DFT results

[GGA-PBEsol] LiTaO3 (space group R3c), 180° domain boundary on (10-10), the X wall, at +3% biaxial strain across the polar axis: wall width 2ξ of a tanh profile = 2.6 Å